DFT results

compound; space group; system; functional; bulk resistivity at room temperature [μΩ·cm]
Ti5InAl4; P4/mmm; -; DFT (PBEsol); 22.2
PdPt3; No. 65; cell parameters taken from Pt3Cu; r2SCAN meta-GGA; 8.6
ZrTaVSi6; P2; -; r2SCAN meta-GGA; 19.1
AlCTaZr; No. 164; -; r2SCAN meta-GGA; 29.1
D1a Ni4W; -; -; r2SCAN meta-GGA; 26.3
AgPd2W; No. 123; -; r2SCAN meta-GGA; 11.0
Al4BaGa3; No. 123; -; r2SCAN meta-GGA; 17.8
Zr3HfSi4; Pm; -; r2SCAN meta-GGA; 19.8
Mo5W3; No. 115; cell parameters taken from Ta3Mo5; DFT (PBEsol); 7.6
Ba4InZn; No. 123; -; r2SCAN meta-GGA; 49.2
AuCuRhSc; No. 47; -; DFT (PBEsol); 8.0
CdSiY; No. 189; -; r2SCAN meta-GGA; 98.8